crystal, case, method, remark, result
"dried amorphous SiO2, with strained, exposed Si and 1.4 free OH per nm²", "surface Si atom (bonded to 4 O, and to N of the adsorbate; 1.4 Å below the adsorbate-free surface's top heavy atom) beside intact adsorbed HfCp(NMe2)3, coverage 0.69 per nm²", PBEsol ΔSCF on r2SCAN+rVV10 geometries, "its lab check passed, but had no case like this; one small patch, and a learned potential made the glass; the surface is metastable, as it has a lower form; partly dissociated, with a bond stretched by over 18%", "core-level Si 2p3/2 binding energy (from the vacuum level of the adsorbate-free surface, calibrated to one measured line) 108.75 eV; core-level Si 2p3/2 binding-energy shift (relative to the substrate's own line) 0.18 eV"
OH-terminated Si(111) (one OH per surface Si atom), "Si atom (in C3H9Si; bonded to 3 C, and to O of the surface) of the adsorbed product of the step O-H* + SiMe3(NMe2) → O-SiMe3* + HNMe2, surface concentration Γ = 0.87 nm⁻²", PBEsol ΔSCF on r2SCAN+rVV10 geometries, "its lab check passed, but had no case like this; an idealized termination; the product may have lower forms", "core-level Si 2p3/2 binding energy (from the vacuum level of the adsorbate-free surface, calibrated to one measured line) 105.26 eV; core-level Si 2p3/2 binding-energy shift (relative to the substrate's own line) 1.51 eV"
adsorbate-free CoSi₂(111) cut to expose an intact Si-Co-Si sandwich layer, "surface Si atom (bonded to 3 Co and 3 Si, and to Co of the adsorbate; 0.1 Å above the adsorbate-free surface's top heavy atom) beside intact adsorbed CoCp(CO)2, surface concentration Γ = 0.91 nm⁻²", r2SCAN ΔSCF on r2SCAN+rVV10 geometries, "its lab check passed, but had no case like this; partly dissociated, with a bond stretched by over 18%", "core-level Si 2p3/2 binding energy (from the Fermi level, calibrated to one measured line) 99.06 eV; core-level Si 2p3/2 binding-energy shift (relative to the substrate's own line) -0.33 eV; initial-state part of the Si 2p3/2 shift (relative to the substrate's own line) -0.21 eV; final-state (screening) part of the Si 2p3/2 shift (relative to the substrate's own line) -0.12 eV"
"NiSi(010) (clean surface, Pnma indexing, b = shortest axis)", "surface Si atom (bonded to 4 Ni, and to Cl and Ti of the adsorbate; level with the adsorbate-free surface's top heavy atom; one of 2 alike) beside reacted TiCl4 (split into Cl3Ti (on Ni and Si) and Cl (on Si)), surface concentration Γ = 0.89 nm⁻²", PBEsol ΔSCF on r2SCAN+rVV10 geometries, "its lab check passed, but had no case like this; the thin slab distorts; the surface is metastable, as it has a lower form; other products may be lower", "core-level Si 2p3/2 binding energy (from the Fermi level, calibrated to one measured line) 100.04 eV; core-level Si 2p3/2 binding-energy shift (relative to the substrate's own line) 0.27 eV"